First-principles data

1. hydroxylated SiO2(101) in the α-cristobalite phase with 4.9 single (Q³) silanol sites per nm², reaction BuSH → SBu* + H* (by S-H scission, opening one of the surface's Si-O bonds; BuSH = butanethiol), 1.63 nm² cell: rev-vdW-DF2//r²SCAN+rVV10 (remark: not checked against measurements) ΔE_rxn (separated reactants → adsorbed products) 1.00 eV
2. Al(C2H5)3Cl* → Al(C2H5)2Cl* + C2H5* on Al-terminated θ-CuAl2(001): rev-vdW-DF2 (remark: this method puts whole depositions too far uphill) reaction energy relative to isolated adsorbed species, without coadsorbate interactions -0.54 eV
3. reaction Co(tmeda)Cl2* → CoCl2* + tmeda* on Co/Si-terminated CoSi(100), tmeda: tetramethylethylenediamine: optB88-vdW//rev-vdW-DF2 (remark: this method puts whole depositions too far uphill) reaction energy relative to isolated adsorbed species, without coadsorbate interactions -0.14 eV
4. decomposition of adsorbed Zn(C2H5)2F to adsorbed Zn(C2H5)F and adsorbed C2H5 on the Mo(110) surface: RPBE//rev-vdW-DF2 (remark: this method puts whole depositions too far uphill; a bond is so stretched that an adsorbate may be little more than its pieces) reaction energy relative to isolated adsorbed species, without coadsorbate interactions -0.33 eV
5. dissociation of adsorbed CH3NHCH2 into adsorbed CH3NHCH and an adsorbed H atom on Si-terminated MnP-type RhSi(011) (axes b < a < c): r²SCAN+rVV10//rev-vdW-DF2 (remark: not checked against measurements) reaction energy relative to isolated adsorbed species, without coadsorbate interactions 0.36 eV
6. conversion of adsorbed CH2C(C)CH2 and adsorbed oxygen into adsorbed CH2C(C)CH and adsorbed OH on Ru(10-15): r²SCAN+rVV10//rev-vdW-DF2 (remark: not checked against measurements) reaction energy relative to isolated adsorbed species, without coadsorbate interactions 0.99 eV
7. W(110) whose terrace holds 3.5 Cl atoms per nm², etch step *WOCl + *Cl → WOCl2(g) (the W is an adatom, and takes Cl from the terrace), 1.13 nm² cell: rev-vdW-DF2//r²SCAN+rVV10 (remark: not checked against measurements; the open-shell product is less sure) overall reaction energy to the desorbed products 6.05 eV, desorption energy of the volatile product 4.98 eV, desorption energy of the gaseous product relative to its most stable adsorbed state found 5.29 eV
8. NH(ads) + O(ads) → OH(ads) + N(ads) on Al/Ni-terminated NiAl(110): RPBE//rev-vdW-DF2 (remark: not checked against measurements) reaction energy relative to isolated adsorbed species, without coadsorbate interactions 0.85 eV
9. reaction Ni(tmeda)Cl* → NiCl* + tmeda* on Si-terminated NiSi2(111), tmeda: tetramethylethylenediamine: r²SCAN+rVV10//rev-vdW-DF2 (remark: this method puts whole depositions too far uphill) reaction energy relative to isolated adsorbed species, without coadsorbate interactions -0.19 eV
10. cyclo[CH(O)CHCHCHCHCHCHCH]* → cyclo[CHCHCHCHCHCHCHCH]* + O* on Cu(111): RPBE//rev-vdW-DF2 (remark: not checked against measurements) reaction energy relative to isolated adsorbed species, without coadsorbate interactions -0.60 eV
11. elementary step AlHBr* → AlBr* + H* at the Al/Sc-terminated (111) surface of Al3Sc: optB88-vdW//rev-vdW-DF2 (remark: this method puts whole depositions too far uphill) reaction energy relative to isolated adsorbed species, without coadsorbate interactions -0.10 eV
12. reaction Al(CH3CH(CH2)CH3)(CH2CHCH2)* → Al(CH2CHCH2)* + CH3CH(CH2)CH3* on Al/Ir-terminated IrAl(110): RPBE//rev-vdW-DF2 (remark: this method puts whole depositions too far uphill) reaction energy relative to isolated adsorbed species, without coadsorbate interactions 0.51 eV
13. amorphous HfO2 surface bearing 6.7 OH groups per nm², reaction O-H* + Hf(MeCp)2Me(OMe) → O-Hf(MeCp)2Me* + MeOH (Hf(MeCp)2Me(OMe) = methoxo(methyl)bis(methylcyclopentadienyl)hafnium) at a full inhibitor layer of aniline (bound by aniline + OH* → C6H6N* + H2O; 4.2 per nm²), less one molecule per cell,, 1.19 nm² cell: rev-vdW-DF2//r²SCAN+rVV10 (remark: not checked against measurements; a surface atom is drawn up, over an unknown barrier; one patch of a glass that a learned potential made) ΔE_rxn (separated reactants → adsorbed products) 0.87 eV, energy of the separated products relative to the separated reactants 1.27 eV
14. C2H2(ads) → CHC(ads) + H(ads) on Si-terminated tetragonal WSi2(112): RPBE//rev-vdW-DF2 (remark: not checked against measurements) reaction energy relative to isolated adsorbed species, without coadsorbate interactions -0.39 eV
15. amorphous Al2O3 surface bearing 7.2 OH groups per nm², reaction O-H* + SiPh(OMe)3 → O-SiPh(OMe)2* + MeOH (SiPh(OMe)3 = trimethoxy(phenyl)silane), 2.22 nm² cell: optB88-vdW//r²SCAN+rVV10 (remark: not checked against measurements; one patch of a glass that a learned potential made; the slab has a lower form) ΔE_rxn (separated reactants → adsorbed products) -1.76 eV, energy of the separated products relative to the separated reactants -0.91 eV, E_des of the gaseous product 0.85 eV
16. the reaction Ti(cyclo[CCHCHCHCH])* → Ti* + cyclo[CCHCHCHCH]* on Si-terminated C49-TiSi2(021) (axes a < c < b): RPBE//rev-vdW-DF2 (remark: this method puts whole depositions too far uphill) reaction energy relative to isolated adsorbed species, without coadsorbate interactions 1.65 eV
17. the reaction AlH(CH3)2Cl* → AlH(CH3)2* + Cl* on Al-terminated RuAl(100): optB88-vdW//rev-vdW-DF2 (remark: this method puts whole depositions too far uphill) reaction energy relative to isolated adsorbed species, without coadsorbate interactions -0.02 eV
18. Al(CH3)3Cl* + TaCl4* -> Al(CH3)2Cl* + Ta(CH3)Cl4* on Al-terminated Al3Ta (110): rev-vdW-DF2 (remark: this method puts whole depositions too far uphill; the program warned about an electronic state) reaction energy relative to isolated adsorbed species, without coadsorbate interactions 0.18 eV
19. CH3C(O)CCCH2* → CH3CCCCH2* + O* on Ru/Si-terminated RuSi(110) with the CsCl structure: rev-vdW-DF2 (remark: not checked against measurements) reaction energy relative to isolated adsorbed species, without coadsorbate interactions 0.41 eV
20. pristine (100) surface of TiN, reaction BuNH2 → C4H10N* + H* (by N-H scission, with the H going to the surface's N; BuNH2 = butylamine), 1.16 nm² cell: RPBE//r²SCAN+rVV10 (remark: not checked against measurements) ΔE_rxn (separated reactants → adsorbed products) 1.01 eV
21. CHNH(ads) → HCN(ads) + H(ads) on Si-terminated tetragonal MoSi2(112): RPBE//rev-vdW-DF2 (remark: not checked against measurements; the surface itself rearranges) reaction energy relative to isolated adsorbed species, without coadsorbate interactions -0.37 eV
22. H-transfer step from adsorbed IrH(PF3)2 to the Ir(111) surface, IrH(PF3)2* → Ir(PF3)2* + H*: rev-vdW-DF2 (remark: this method puts whole depositions too far uphill) reaction energy relative to isolated adsorbed species, without coadsorbate interactions 0.03 eV
23. β-Si3N4(0001) with 6.0 OH and 6.0 NH per nm², reaction O-H* + MoO2Cl2 → O-MoO2Cl* + HCl at a full inhibitor layer of (dimethylamino)trimethylsilane (bound by SiMe3(NMe2) + H* → SiC3H9* + C2H7N; 2.0 per nm²), 1.50 nm² cell: HSE06-D3(BJ)//r²SCAN+rVV10 (remark: not checked against measurements; the slab has a lower form) energy of the separated products relative to the separated reactants 0.32 eV
24. otherwise H-covered 4H-SiC(11-20), reaction SiHCl(g) → SiHCl* (addition to dangling bonds; one Si atom bonds to the bare site) at a bare Si atom, a neighbouring C bears H, 1.07 nm² cell: ωB97M-V//r²SCAN+rVV10 (remark: not checked against measurements) reaction energy relative to the separated reactants -2.18 eV
25. Cl loss from SiH2Cl* to give SiH2* and Cl* on the Si-terminated (210) facet of TiSi (axis convention b < c < a): optB88-vdW//rev-vdW-DF2 (remark: not checked against measurements) reaction energy relative to isolated adsorbed species, without coadsorbate interactions -0.17 eV
26. bond scission in CH2C(C)CH2* to give CH2CC* and CH2* on the N-terminated ε-TaN(10-11) slab: optB88-vdW//rev-vdW-DF2 (remark: not checked against measurements) reaction energy relative to isolated adsorbed species, without coadsorbate interactions -0.78 eV
27. step c-[C(CH2CH3)(SiI3)CHCHCHCH](ad) → c-[C(CH2CH3)(SiI2)CHCHCHCH](ad) + I(ad) on the Si-terminated (011) facet of IrSi (b < a < c): r²SCAN+rVV10//rev-vdW-DF2 (remark: not checked against measurements) reaction energy relative to isolated adsorbed species, without coadsorbate interactions -2.49 eV
28. H-terminated Si(001)-(2×1) apart from the reaction site, with one subsurface As atom directly below the reaction site, reaction Cl* + H* → HCl(g) (recombinative desorption) at the two atoms of one dimer (Si-Cl and Si-H), 2.36 nm² cell: RPBE//r²SCAN+rVV10 (remark: not checked against measurements; its electronic state is in doubt) reaction energy ΔE_r to the isolated products 1.64 eV, desorption energy of the gas-phase product -0.05 eV
29. AlHI_ad → AlI_ad + H_ad on Al-terminated γ-TiAl (110): rev-vdW-DF2 (remark: this method puts whole depositions too far uphill) reaction energy relative to isolated adsorbed species, without coadsorbate interactions -0.51 eV
30. the reaction CHOH* → COH* + H* on Si-terminated CoSi2(111): rev-vdW-DF2 (remark: not checked against measurements) reaction energy relative to isolated adsorbed species, without coadsorbate interactions 0.31 eV
31. surface reaction Al(CH3CH(CH2)CH3)3Br(ads) → Al(CH3CH(CH2)CH3)3(ads) + Br(ads) on Al3Ti(110) with Al termination: r²SCAN+rVV10//rev-vdW-DF2 (remark: this method puts whole depositions too far uphill) reaction energy relative to isolated adsorbed species, without coadsorbate interactions -0.05 eV